First-principles data

At the HISS level, Ag2IrCu21 (space group P2/m) (remark: doubtful: it includes the strain energy of another functional's geometry) shows an energy of mixing from AgCu7 and IrCu7 in the Pmmm structure of 7.538 meV/atom.